Q: What does PET-MAD-S 1.6 (machine-learned potential) give for monoclinic In5AlAs6 (space group Pm)?
A: The cell volume per atom is 27.4 Å3/atom.